Computed values

Task: estimate the r²SCAN result for hexagonal Pd<sub>3</sub>Rh<sub>2</sub>Ti<sub>3</sub> (P-62m).
Answer: ⟨q<sub>Bader</sub>⟩(Ti) 1.50 e, ⟨q<sub>Bader</sub>⟩(Rh) -1.23 e and ⟨q<sub>Bader</sub>⟩(Pd) -0.68 e

Task: estimate the r²SCAN result for tetragonal Ir<sub>3</sub>RhBa<sub>2</sub>Sb<sub>4</sub> (P-4m2).
Answer: plasma frequency 3.54 eV, rms electron group velocity at E<sub>F</sub> 4.83 ×10⁵ m/s, product of electrical resistivity ρ and carrier mean free path λ 20.1 ×10⁻¹⁶ Ω m², ħω_p,min 1.93 eV, ω<sub>p</sub>,max 4.12 eV and ρλ product along the best axis 14.6 ×10⁻¹⁶ Ω m²

Task: estimate the r2SCAN+U result for cubic FeCeSrBaO<sub>6</sub> (F-43m).
Answer: Ce magnetic moment 0.04 μ_B and Fe magnetic moment 3.60 μ_B

Task: estimate the r²SCAN result for orthorhombic AlCrB (Cmcm).
Answer: maximum ρλ over the transport axes 92.3 ×10⁻¹⁶ Ω m²